Crystal, Space group, Case, Functional, Remark, Result
α-cristobalite SiO2(101) with 4.9 single silanols per nm², -, "gain peak (mostly the symmetric C-H stretch of CH3 bonded to N) in the infrared difference spectrum (after less before, reacting groups only, field normal to the surface, 20 cm-1 line width) of the step O-H* + Hf(NEtMe)4 → O-Hf(NEtMe)3* + HNEtMe, 1.6 nm² cell", r2SCAN+rVV10, such values missed their lab check in r2SCAN+rVV10; the product may have lower forms, harmonic frequency ω 2927 cm-1
Ni + Sn system (two neutral atoms in free space), -, lowest-energy spin-unrestricted solution found, scalar-relativistic MP2, unlike r2SCAN's, N↑ − N↓ at 1.4 Å separation 0.00
low-density non-crystalline InGaZnO4 (mass density 5.24 g/cm³), -, "Ga atom (neighbours O at 1.81, 1.82 and 1.85 Å; nearest metal Zn at 3.05 Å; 1.92 Å from the defect) at an O vacancy (charge +1; the missing O was bonded to 2 Ga and 2 Zn; nearest metals Ga at 1.7 Å, Ga at 1.9 Å, Zn at 2.5 Å, Zn at 3.3 Å and Zn at 3.7 Å)", r²SCAN, not checked against measurements; a learned potential made the glass; this method's Ga and In couplings were 30 to 70% too small in two measured radicals; the isotropic part lacks core polarization; this form is never the stable one in HSE06, ⁶⁹Ga isotropic hyperfine coupling constant 571 MHz; ⁶⁹Ga hyperfine tensor principal component with the smallest absolute value 530 MHz; ⁶⁹Ga hyperfine tensor eigenvalue of second-largest magnitude 534 MHz; largest-magnitude principal value of the ⁶⁹Ga hyperfine tensor 649 MHz
"Hf0.5Zr0.5O2:Pb (Pca2₁, 9.38% cation-site substitution, 4.69% of O sites vacant for charge balance)", -, "fully relaxed, single Zr15Hf14Pb3O61 SQS", r²SCAN, not checked against measurements, ⟨ε∞⟩ 5.01
OH-terminated amorphous Al2O3 (7.2 OH nm⁻²), -, "reaction C3H9Si* + H2 → C3H10Si + H* at a full inhibitor layer of (dimethylamino)trimethylsilane (bound by SiMe3(NMe2) + H* → SiC3H9* + C2H7N; 2.7 per nm²), 1.11 nm² surface unit cell, gas-phase pressure of 10 Pa", transition-state theory on ωB97M-V//r2SCAN+rVV10, r2SCAN+rVV10 missed its lab check on layers' densities and losses; one patch of a glass that a learned potential made; the slab has a lower form; with estimated vibrations, "lg(k/s⁻¹) for the reaction starting from the adsorbed state, 250 °C -13.5"
isolated slab with 4 metal-atom layers built from bulk P42/nmc HfO2 in the (100) orientation, -, "Miller indices referred to a 3.6 × 3.6 × 5.2 Å cell, clean surface", r2SCAN+rVV10, "not checked against measurements; the film left that phase as it relaxed, and what it became depends on the search", excess normal force per unit width per face along the 5.16 Å cell edge (positive in tension) -4.05 N/m; excess in-plane normal force per unit width per face perpendicular to the 5.16 Å cell edge (positive in tension) 7.83 N/m; excess shear stress abs(σ12) per slab surface (axis 1 along the 5.16 Å lattice vector) 0.02 N/m
organosilicate glass (SiCOH) with two methyl groups to three Si (modelled as Si27C18O45H54), -, "reaction Si-O + HBr → Si-Br + H-O of one molecule with one Si-O bond, at one 1.61 Å bond picked as typical, with the attacked Si bonded to 4 O, and the leaving O to 2 Si at an angle of 145° to the bond", PBE0-D3(BJ) on r2SCAN+rVV10 geometries, "barely checked against measurements; the glass is a bond-switching model; probably about 0.2 eV too low, to judge by coupled cluster on molecules", saddle-point energy (isolated molecule + pristine glass taken as zero) 1.22 eV; reaction barrier measured from the molecule's most stable state beside the bond 1.67 eV
amorphous In-Zn oxide (In:Zn = 5:1), -, "H atom (of a hydroxyl; nearest O at 1.002 and 1.72 Å; its O has In at 2.10 Å (which has 4 O), In at 2.29 Å (6 O), In at 2.38 Å (6 O)) at interstitial H (charge +1; as a hydroxyl; nearest metals In at 2.5 Å, In at 2.7 Å, In at 2.8 Å, In at 2.8 Å and In at 2.9 Å)", r²SCAN, "such values missed their lab check, which had only other elements; a learned potential made the glass", ²H quadrupole coupling constant C_Q 0.191 MHz; asymmetry ηQ of the quadrupole coupling tensor 0.04
Rh, Fm-3m, "jump of one solute Ir atom into a neighboring Rh vacancy, 2.69 Å jump with fractional vector 0, 0.5, 0.5", RPBE, not checked against measurements, activation barrier for the jump 2.09 eV
CH3Cl adsorbed on Si-terminated Mo5Si3(110), -, -, r2SCAN+rVV10//rev-vdW-DF2, the same calculation in rev-vdW-DF2 missed its lab check, "adsorption energy E_ads (negative = bound) -0.53 eV; ΔEf (vs. CH4(g), HCl(g), H2(g)) 0.41 eV"
"initially bare Si0.5Ge0.5(100), with buckled dimers (p(2×2)), after adsorbing 4.9 Br per nm²", -, lateral cell area of 1.23 nm², r2SCAN+rVV10, one random arrangement of the alloy; this method missed its lab check on level shifts, "change in vacuum level on surface modification, aligned to the potential in the slab interior 0.67 eV"
Mo(110) (clean surface), -, "tricarbonyl(cycloheptatriene)molybdenum adsorbed on a full inhibitor layer of butanethiol (bound by BuSH → C4H9S* + ½ H2; 5.9 per nm²), less one molecule per cell,, 1.54 nm² surface unit cell, gas-phase pressure of 10 Pa", transition-state theory on r2SCAN+rVV10, not checked against measurements; with estimated vibrations, "log10 θ_mol,eq (fractional, non-reactive) at 250 °C -8.8"